Computed values

Be-substituted rocksalt MgO (4 Be_Mg per 16-f.u. cell), 1 SQS cell, (001) film, biax. strain 0%, sp. gr. P1, a$_{pc}$ ≤ b$_{pc}$
functional: DFT-PBEsol
remark: not checked against measurements; includes local shifts around the defects
mean polar displacement of Mg along a: 0.046 Å
mean polar displacement of Mg along b: 0.051 Å
mean polar displacement of Mg along c: 0.074 Å
ionic polarization from formal charges: 50.6 μC/cm²